Calculated properties

According to HSE, the vacancy-Ga pair (v_Ge–Ga_Si) in zinc-blende SiGe (No. 216) (ordered compound, not a random alloy, M_tot(q = +1) = 0 μB, M_tot(q = 0) = 1 μB) (remark: the same atoms are lower as another defect) has a total mass-weighted distortion ΔQ (+1/0) of 3.87 amu^½ Å and a largest atomic displacement between the +1 and 0 charge states of 0.31 Å.
At the HSE06 on r2SCAN geometries level, a Ga atom (bonded to 4 O; 3.38 Å from the defect) at an O vacancy with one H 2.6 Å away (charge -1; as H on metal; the missing O was bonded to 1 Ga and 3 Zn; the metals nearest to the vacant site are Ga at 1.5 Å, Zn at 1.7 Å, Zn at 1.8 Å, Zn at 3.0 Å and Ga at 3.3 Å) in amorphous In-Ga-Zn-O (In:Ga:Zn = 1:3:2) (remark: such values missed their lab check; a learned potential made the glass; metals trap two of the electrons, and in HSE06 such forms are almost never as stable as charge +1) shows a C_Q (e²qQ/h) of ⁷¹Ga of -23.3 MHz.
According to r2SCAN+rVV10, a lone Ir adatom on stepped Zr(0001) at the B step (triangular microfacet) (remark: this method missed its lab check on metal adatoms; the slab's magnetism may be an artefact) has a step-foot adsorption energy, E_ads = E(slab+atom) − E(slab) − E(atom) of -8.939 eV.
According to GGA-PBEsol, the band of the rock of CH3 bonded to Si (mixed with the antisymmetric Si-C stretch of CH3 bonded to Si; the 2nd highest in wavenumber of 3 such; 2 modes per cell) at the reacting site before the step SiMe3* → SiMe2* + Me* (earlier: SiMe3(NMe2) dissociates at its bond to NMe2) on Ir(111) with no preadsorbed species (1.0 nm² per periodic cell) (remark: such values missed their lab check in r2SCAN+rVV10) has a harmonic band position averaged over modes with intensities as weights of 697 1/cm.
At the rev-vdW-DF2 level, loss of the CH3N(CH3)CH2C(CH3)O ligand from adsorbed Cu(CH3N(CH3)CH2C(CH3)O), leaving Cu* and CH3N(CH3)CH2C(CH3)O* on Al/Cu-terminated θ-CuAl2(101) (remark: this method missed its lab check; the saddle has no imaginary mode on a rigid slab; the barrier may be too low, as DFT didn't follow the whole path; an earlier saddle may be higher) shows an activation energy (Ea) relative to the adsorbed reactant state of 0.48 eV.
According to HSE, the Ca-C pair (Ca_Al–C_Al) in sapphire (aluminum oxide) (charge -3, spin 1/2, about C1 symmetry, nucleus: O with 1 C at 1.46 Å and 3 Al at 1.88 to 2.07 Å, 1.46 Å from the atom with the most spin) has a l = 1 component of the spin population in the atom's PAW sphere of 0.026 electrons.
At the rev-vdW-DF2//r2SCAN+rVV10 level, the reaction In(CH3)2* + H* → InCH3* + CH4(g) (elimination from an adsorbed fragment; the group's CH3 leaves with the other site's H) at two bonded surface atoms (In-H and N-In(CH3)2) on otherwise unpassivated InN(10-10) surface (in-plane supercell area 1.61 nm²) (remark: not checked against measurements; a lower path may exist; the surface rearranged as it relaxed) shows a forward barrier from the beginning of the reaction path of 1.40 eV and an activation energy of the reverse reaction starting from the adsorbed products of 1.74 eV.
At the HSE level, Mn on Zn's site in MgZnSe2 (P-4m2) (an ordered alloy) (remark: this method missed its lab check) shows an only stable charge state of 0.00 e.
At the r2SCAN with HSE06 band edges level, Hf at the Nb position (Hf_Nb) in B-niobium(V) oxide (No. 15) (under the most favourable growth conditions for the dopant, Δμ_Hf = -9.21 eV and Δμ_Nb = -7.36 eV relative to the elemental phases) (remark: not checked against measurements) shows a charge-state +1 formation energy (EF at the VB maximum) of 0.86 eV.
At the RPBE//r2SCAN+rVV10 level, the reaction MgCl* + F* + HCl(g) → MgCl2* + HF(g) at a top Mg atom (originally bonded to 3 O and 3 F) on fluorinated MgO(111), with 13.1 F per nm² (1.22 nm² slab cell) (remark: not checked against measurements; a state may be metastable) shows a reaction energy of the ligand's uptake of 1.07 eV.
At the DD-PBE0 on HSE06 geometries level, the H-Mg pair (H_i–Mg_Al) in aluminum nitride (AlN) (charge +1, spin 1/2, about Cs symmetry, nucleus: N with 4 Al at 1.88 to 1.90 Å, 2.93 Å from the atom with the most spin) shows an isotropic ¹⁴N hfcc of 2.39 MHz, a ¹⁴N anisotropic hyperfine constant b (A∥ = a + 2b) of 3.57 MHz, a ¹⁴N nuclear quadrupole coupling constant of 0.46 MHz and a spin density integrated over the atom's Voronoi cell of 0.064 electrons.
According to HSE06-D3(BJ)//r2SCAN+rVV10, the etch step (*O)3SiF + HF(g) + NH3(g) → (*O)2SiF2 + *OH + NH3(g) (HF breaking the Si-O back bond, with NH3 as the proton's relay) on amorphous SiO2 with 4.1 F per nm² (at the Si that starts bonded to F at 1.56, O at 1.61, O at 1.62 and O at 1.64 Å, whose 1.64 Å bond breaks, 1.45 nm² cell) (remark: not checked against measurements; one patch of a glass that a learned potential made; one site of one small amorphous model; the surface is metastable, as it has a lower form) has a co-adsorption energy of the two reactant molecules (negative if bound) of -1.22 eV, a ΣE(isolated products) − ΣE(isolated reactants) of -1.19 eV, a rxn energy (sep. reactants → sep. products, best site found) of -1.34 eV, a ΔE (separated reactants → adsorbed products) of -2.03 eV and an energy required to desorb the volatile reaction product of 0.84 eV.